SevenNet-l3i5 (machine-learned potential) predicts that SnTiS4 (Imma) (-1% [010] uniaxial strain) has an atomic volume of 22.5 Å³ per atom.

WC predicts that TiMoB2 (I41md) has a density of states within about 0.2 eV of the Fermi energy of 0.242 states/eV per atom.